Computed values

RhAsO [Pca21], element: As by PBE => field gradient Vzz at As 23.38 10²¹ V/m², asymmetry η of the gradient at As 0.16, quadrupole coupling of ⁷⁵As 175.8 MHz, quadrupole resonance frequency of ⁷⁵As 88.3 MHz